Calculated properties

formula & space group & functional & result \\
\hline
BaSnZn & Cmcm & DFT (LDA) & density of states within about 0.4 eV of the Fermi level 0.356 states/eV per atom \\
HgZn3S3Te & R3m & DFT-r2SCAN & formation energy -0.6 eV/atom \\